Mg₃SeTe₂ (Imm2) (under biaxial strain of +2.25% in the (010) plane) was studied in GGA-PBEsol, where its min. optical phonon freq. at Γ (imag. as negative) equals 50.41 cm⁻¹.

SnSiO₄ (Pmn2₁) was studied in GGA-PBEsol, where its min. optical phonon freq. at Γ (imag. as negative) equals 124.9 cm⁻¹, its ε∞ (isotropic average) equals 4.074 and its static refractive index n(0) averaged over directions equals 2.018.

hcp palladium (under biaxial strain of +2% in the (101̄0) plane) was studied in PET-OMAD-S (machine-learned potential), where its min. optical phonon freq. at Γ (imag. as negative) equals 64.56 cm⁻¹.

Zn₄Te₃Se (P4̄3m) was studied in Stillinger-Weber (force field), where its min. optical phonon freq. at Γ (imag. as negative) equals 89.06 cm⁻¹.

Within PW91, wurtzite SiGe (-2.25% [11̄00] uniaxial strain) is found to have a min. optical phonon freq. at Γ (imag. as negative) of 69.45 cm⁻¹.

Within SevenNet-l3i5 (machine-learned potential), GaIn3P2Sb2 (R3m) is found to have a min. optical phonon freq. at Γ (imag. as negative) of 27.13 cm⁻¹.

ZnNa₂Te₂ (P2₁/c) was studied in SevenNet-l3i5 (machine-learned potential), where its min. optical phonon freq. at Γ (imag. as negative) equals 28.07 cm⁻¹.

ZnHgPb₆Te₈ (P2/m) was studied in GFN1-xTB (tight binding), where its min. optical phonon freq. at Γ (imag. as negative) equals 33.87 cm⁻¹.

Al₂CoRu (P4/mmm) was studied in LDA, where its min. optical phonon freq. at Γ (imag. as negative) equals 185.1 cm⁻¹.

Within PET-MAD-S 1.6 (machine-learned potential), Al₂GaBr₉ (P3̄m1) is found to have a min. optical phonon freq. at Γ (imag. as negative) of -108.8 cm⁻¹.

Within GGA-PBEsol, ZrSiC₂ (P3m1) (under biaxial strain of +0.8% in the (0001) plane) is found to have a min. optical phonon freq. at Γ (imag. as negative) of -28.02 cm⁻¹.

MgCaAsI (Pmm2) (under biaxial strain of +2% in the (001) plane) was studied in PBE+D3(BJ), where its min. optical phonon freq. at Γ (imag. as negative) equals 38.47 cm⁻¹.

wurtzite InN (P63mc) (+1.5% uniaxial strain along [0001]) was studied in PET-OMat-S (machine-learned potential), where its min. optical phonon freq. at Γ (imag. as negative) equals 85.15 cm⁻¹.

Within GGA-PBE, Ga₃NAs₂ (I4̄m2) is found to have a min. optical phonon freq. at Γ (imag. as negative) of 66.64 cm⁻¹.

sodium orthovanadate (I4̄2m) (ε_biax = +2.4% in the (001) plane, all other strains zero) was studied in GGA-PBE, where its min. optical phonon freq. at Γ (imag. as negative) equals 141.6 cm⁻¹, its ε∞ (isotropic average) equals 2.610, its static refractive index n(0) averaged over directions equals 1.615 and its optical birefringence (extraordinary minus ordinary) equals -0.005.

BiBaO₂Cl (Cmcm) was studied in LDA, where its min. optical phonon freq. at Γ (imag. as negative) equals 78.91 cm⁻¹.

Fe5Ni (P-6m2) was studied in PET-OMat-S (machine-learned potential), where its min. optical phonon freq. at Γ (imag. as negative) equals 93.99 cm⁻¹.

MgCdTe₂ (P3m1) was studied in GGA-PBEsol, where its min. optical phonon freq. at Γ (imag. as negative) equals 31.18 cm⁻¹.

Within EAM (force field), B2 NiAl (Pm-3m) (+1.6% biaxial strain in the (110) plane) is found to have a min. optical phonon freq. at Γ (imag. as negative) of 296.7 cm⁻¹.

Tl3Br2I (P-6m2) (+0.5% uniaxial strain along [0001]) was studied in GGA-PBEsol, where its min. optical phonon freq. at Γ (imag. as negative) equals 28.71 cm⁻¹, its ε∞ (isotropic average) equals 5.624 and its static refractive index n(0) averaged over directions equals 2.372.

Within optB88-vdW, TaSnS4 (P-6m2) is found to have a min. optical phonon freq. at Γ (imag. as negative) of -57.31 cm⁻¹.

AlGaP₂ (R3m) ([0001], [11̄00] shear strain component = +3.6%) was studied in GFN1-xTB (tight binding), where its min. optical phonon freq. at Γ (imag. as negative) equals 65.33 cm⁻¹.

silica (Fd3̄m) (-2.4% [111] uniaxial strain) was studied in LDA, where its min. optical phonon freq. at Γ (imag. as negative) equals -119.0 cm⁻¹.

Within r²SCAN, L21 Zn₂CuAu is found to have a min. optical phonon freq. at Γ (imag. as negative) of 103.0 cm⁻¹.

Within EAM (force field), L10 FeNi (P4/mmm) (under biaxial strain of -1.5% in the (001) plane) is found to have a min. optical phonon freq. at Γ (imag. as negative) of 361.0 cm⁻¹.

Within PBE+D3(BJ), SnSb₂O₄ (R3̄m) is found to have a min. optical phonon freq. at Γ (imag. as negative) of -163.8 cm⁻¹.

Within MACE-MPA-0 (machine-learned potential), GeSi₃ (Pmn2₁) is found to have a min. optical phonon freq. at Γ (imag. as negative) of 102.3 cm⁻¹.

Within PET-OMAD-S (machine-learned potential), MoSiAs (P4/nmm) is found to have a min. optical phonon freq. at Γ (imag. as negative) of 122.0 cm⁻¹.

AuInN₂ (R3̄m) was studied in PET-MAD-S 1.6 (machine-learned potential), where its min. optical phonon freq. at Γ (imag. as negative) equals -309.9 cm⁻¹.

Within r²SCAN, MgCdSSe (P3m1) (-2.4% biaxial strain in the (10-10) plane) is found to have a min. optical phonon freq. at Γ (imag. as negative) of 54.64 cm⁻¹, an ε∞ (isotropic average) of 4.909 and a static refractive index n(0) averaged over directions of 2.216.

rhombohedral antimony (R3̄m) (+2% [112̄0] uniaxial strain) was studied in r²SCAN, where its min. optical phonon freq. at Γ (imag. as negative) equals 98.00 cm⁻¹.

Zn₃CdMg₂O₆ (R3) was studied in PET-OMat-S (machine-learned potential), where its min. optical phonon freq. at Γ (imag. as negative) equals 78.14 cm⁻¹.